With r2SCAN+U, we obtain for MnFeAsO6 (space group #113) a heat of formation of -1.61 eV/atom. Calculations on rubidium lithium bromide (RbLi4Br5) (space group #5) with r²SCAN yield a heat of formation of -1.75 eV/atom. Calculations on cadmium manganese oxide (CdMn2O4) (space group #88) with r²SCAN yield a heat of formation of -1.86 eV/atom. With r²SCAN, we obtain for NaFeCuAs2 (space group I-4m2) a heat of formation of -0.26 eV/atom. Calculations on Na2Cr2GeO6 (space group C2) with GGA-PBE yield a heat of formation of -1.86 eV/atom. Calculations on AgAlSiS4 (space group #7) with r²SCAN yield a heat of formation of -0.83 eV/atom. Calculations on Ra2TiReO6 (space group C2) with r2SCAN+U yield a heat of formation of -2.79 eV/atom. Calculations on iron platinum germanide (FePtGe2) (space group #31) with r²SCAN yield a heat of formation of -0.20 eV/atom. Calculations on Na3SbS4 (space group #137) with r²SCAN yield a heat of formation of -0.80 eV/atom. With r2SCAN+rVV10, we obtain for BiAuOBr2 (space group #67) a heat of formation of -0.80 eV/atom. With r²SCAN, we obtain for vanadium oxide (VO2) (space group #62) a heat of formation of -2.55 eV/atom. In the lab, VO2 (alpha, monoclinic, P21/c) shows a formation enthalpy of -717.6 kJ/mol (298 K). With r2SCAN+rVV10, we obtain for IrSbP (space group #4) a heat of formation of -0.56 eV/atom. With r²SCAN, we obtain for 2H-CuFeO2 a heat of formation of -1.22 eV/atom. As measured, CuFeO2 (R-3m) has a formation enthalpy of -1.38 eV/atom (single crystal, 298 K). With r2SCAN+rVV10, we obtain for LaSeBr (space group #166) a heat of formation of -2.27 eV/atom. With r2SCAN+rVV10, we obtain for Gd2O2Te (space group #139) a heat of formation of -3.24 eV/atom. Calculations on perovskite DyCrO3 with GGA-PBE yield a heat of formation of -2.80 eV/atom. With r²SCAN, we obtain for Mn3AsS2 (space group #63) a heat of formation of -0.78 eV/atom. Calculations on NbReB (space group P-62m) with r²SCAN yield a heat of formation of -0.57 eV/atom. Calculations on KLaHf2O6 (space group R32) with r²SCAN yield a heat of formation of -3.52 eV/atom. With r2SCAN+rVV10, we obtain for SiAsH (space group R-3) a heat of formation of -0.04 eV/atom. With r²SCAN, we obtain for Co2AlSi2 (space group P-3m1) (no spin) a heat of formation of -0.47 eV/atom. With r²SCAN, we obtain for Fe2TeO6 (space group P42/mnm) a heat of formation of -1.43 eV/atom. Calculations on Cs2PdI5 (space group P4/mmm) with r2SCAN+rVV10 yield a heat of formation of -1.01 eV/atom. Calculations on vanadium molybdenum fluoride (VMoF6) (space group #225) with r²SCAN yield a heat of formation of -2.92 eV/atom. With r²SCAN, we obtain for Li3Sr4H12 (space group I4/mmm) a heat of formation of -0.50 eV/atom. With r2SCAN+U, we obtain for cesium iron chromium oxide (Cs4FeCr3O8) (space group #81) a heat of formation of -1.81 eV/atom. With r2SCAN+U, we obtain for strontium calcium manganese oxide (SrCaMn2O4) (space group #166) a heat of formation of -2.50 eV/atom. Calculations on PtCd4 intermetallic (space group #87) with r²SCAN yield a heat of formation of -0.19 eV/atom. Calculations on AgMo4O6F14 (space group #2) with r²SCAN yield a heat of formation of -2.39 eV/atom. Calculations on KBe13 (space group Fm-3c) with r2SCAN+rVV10 yield a heat of formation of 0.12 eV/atom. With r²SCAN, we obtain for Mn3NiN antiperovskite a heat of formation of -0.36 eV/atom. Calculations on Sr3Fe2O5(OH)2 (space group #65) with r2SCAN+rVV10 yield a heat of formation of -2.25 eV/atom.